Computed values

According to r²SCAN, PrAgZnAs2 in P3m1 has a density of 6.88 g/cm³ and an energy above competing phases of 40 meV/atom.
At the r²SCAN level, DyNi47Cu16 in I4/mmm shows a density of 9.37 g/cm³, an energy above competing phases of 89 meV/atom and a states at Fermi level of 0.80 per eV per atom.